DFT results

SbBN2 (Pmma), fixed AlBN2 cell; vdW-DF; DOS near EF (about ±0.2 eV) 0.345 states/eV per atom
PbGe (F-43m); revTPSS; DOS near EF (about ±0.2 eV) 0.178 states/eV per atom; ⟨vF⟩ 8.239 10⁵ m/s
Ge7C (Amm2); r²SCAN; DOS near EF (about ±0.2 eV) 0.098 states/eV per atom
AsGa2AlN4 (P-42m); LDA; DOS near EF (about ±0.2 eV) 0.155 states/eV per atom
WCS (C2/m), at a pressure of 10 GPa; PBE; DOS near EF (about ±0.2 eV) 0.386 states/eV per atom
LuIn2Al (P4/mmm); PW91 (remark: doubtful: the k-mesh, or the interpolation on it, may be too coarse); DOS near EF (about ±0.2 eV) 0.457 states/eV per atom; ⟨vF⟩ 6.579 10⁵ m/s
Mn5NiSnGe (Amm2); LDA; DOS near EF (about ±0.2 eV) 0.960 states/eV per atom; spin polarization near EF 20.45 %; largest local magnetic moment (spin contribution) 1.834 Bohr magnetons
alpha-MnS (Fm-3m); WC (remark: not the ground state); DOS near EF (about ±0.2 eV) 0.561 states/eV per atom; ⟨vF⟩ 5.693 10⁵ m/s; spin polarization near EF -17.13 %; G_VRH 41.89 GPa; aggregate Young's modulus Y (VRH) 103.9 GPa; c11 161.3 GPa [experimental value: C11 143 GPa (NaCl structure)]
TaRuIrCo (Pmmm), -0.8% uniaxial strain parallel to [100]; r²SCAN; DOS near EF (about ±0.2 eV) 0.817 states/eV per atom; ⟨vF⟩ 3.942 10⁵ m/s; strain energy 0.663 meV atom⁻¹; axial stress under uniaxial loading (tensile positive) -1.885 GPa
SrCu2Ge2 (I4/mmm), fixed LaCu2Ge2 cell; SCAN; DOS near EF (about ±0.2 eV) 0.296 states/eV per atom
La2PdCoSi4 (Amm2), at 16 GPa; r²SCAN; DOS near EF (about ±0.2 eV) 0.301 states/eV per atom
GaSb2P3 (I-4m2); PBEsol; DOS near EF (about ±0.2 eV) 0.259 states/eV per atom